Computed values

VCr3Ru4 (Im-3m) by DFT-LDA (remark: doubtful: it includes the strain energy of another functional's geometry) → formation energy from the elements 0.17 eV per atom